DFT results

Formula  Space group  Functional  Result
ScTi4Ir5  P4/mmm  r2SCAN  elastic constant (C11) 386 GPa; elastic constant (C12) 121 GPa; elastic constant (C13) 162 GPa; elastic constant (C33) 334 GPa; elastic constant (C44) 83.1 GPa; elastic constant (C66) 73.5 GPa
C8H6Br2HgN4  No. 14  r2SCAN+rVV10  elastic constant (C11) 43.9 GPa; elastic constant (C12) 4.1 GPa; elastic constant (C13) 7.4 GPa; elastic constant (C22) 20.7 GPa; elastic constant (C23) 13.1 GPa; elastic constant (C33) 16.6 GPa
BaLa5P6  No. 12  r2SCAN+rVV10  elastic constant (C44) 43.9 GPa; elastic constant (C55) 44.0 GPa; elastic constant (C66) 34.5 GPa; elastic constant (C15) -13.4 GPa; elastic constant (C25) 13.8 GPa; elastic constant (C35) 0.4 GPa
BaCa2Ti2H14  No. 139  r2SCAN  elastic constant (C11) 98.0 GPa; elastic constant (C12) 31.5 GPa; elastic constant (C13) 37.2 GPa; elastic constant (C33) 126 GPa; elastic constant (C44) 45.8 GPa; elastic constant (C66) 41.7 GPa
YIrAl5  No. 123  r2SCAN  elastic constant (C11) 228 GPa; elastic constant (C12) 36.5 GPa; elastic constant (C13) 54.9 GPa; elastic constant (C33) 213 GPa; elastic constant (C44) 77.6 GPa; elastic constant (C66) 55.8 GPa
Sr2Pd4AgGe3  No. 115  r2SCAN  elastic constant (C11) 125 GPa; elastic constant (C12) 58.6 GPa; elastic constant (C13) 88.9 GPa; elastic constant (C33) 118 GPa; elastic constant (C44) 30.1 GPa; elastic constant (C66) 16.2 GPa
Y3Pd2Ga  P4/mmm  r2SCAN  elastic constant (C11) 132 GPa; elastic constant (C12) 60.8 GPa; elastic constant (C13) 66.7 GPa; elastic constant (C33) 120 GPa; elastic constant (C44) 34.2 GPa; elastic constant (C66) 39.5 GPa
Zr4AlGeC2  P-6m2  r2SCAN  elastic constant (C11) 270 GPa; elastic constant (C12) 75.7 GPa; elastic constant (C13) 80.9 GPa; elastic constant (C33) 252 GPa; elastic constant (C44) 101 GPa
In2AlMoO6  R3  r2SCAN+U  elastic constant (C11) 346 GPa; elastic constant (C12) 167 GPa; elastic constant (C13) 133 GPa; elastic constant (C33) 241 GPa; elastic constant (C44) 93.4 GPa; elastic constant (C14) -0.1 GPa
LaCo2B2  No. 139  r2SCAN  elastic constant (C11) 305 GPa; elastic constant (C12) 93.3 GPa; elastic constant (C13) 82.7 GPa; elastic constant (C33) 199 GPa; elastic constant (C44) 68.0 GPa; elastic constant (C66) 135 GPa
TiNi12  No. 139  r2SCAN  elastic constant (C11) 348 GPa; elastic constant (C12) 131 GPa; elastic constant (C13) 142 GPa; elastic constant (C33) 317 GPa; elastic constant (C44) 69.3 GPa; elastic constant (C66) 55.5 GPa
C24H16Cl2Cu2N2O2  No. 2  r2SCAN+rVV10  elastic constant (C11) 27.4 GPa; elastic constant (C12) 8.3 GPa; elastic constant (C13) 13.3 GPa; elastic constant (C22) 40.7 GPa; elastic constant (C23) 18.0 GPa; elastic constant (C33) 40.0 GPa
CaLaGa3S7  No. 4  r2SCAN  elastic constant (C46) 3.2 GPa
MgGa2TiO6  No. 146  r2SCAN  elastic constant (C11) 356 GPa; elastic constant (C12) 169 GPa; elastic constant (C13) 119 GPa; elastic constant (C33) 330 GPa; elastic constant (C44) 80.3 GPa; elastic constant (C14) 21.3 GPa
YCrWO6  P-31c  r2SCAN+U  elastic constant (C11) 304 GPa; elastic constant (C12) 137 GPa; elastic constant (C13) 115 GPa; elastic constant (C33) 196 GPa; elastic constant (C44) 81.4 GPa; elastic constant (C15) 20.8 GPa
CuAlGeS4  No. 82  r2SCAN  elastic constant (C16) 0.4 GPa